C4H5N3O2 in P1, at 6 GPa | EV93 (remark: doubtful) | conduction-band effective mass 2.43 m_e
lithium sodium vanadium selenide (LiNa2VSe4) in I-42m, #121 | HSE06 | conduction-band effective mass 1.26 m_e
COS in R3m, #160 | r2SCAN+D3(BJ) | conduction-band effective mass 1.65 m_e
Ca2LaLuCu2Se6 in Pm, #6 | PBEsol | conduction-band effective mass 0.48 m_e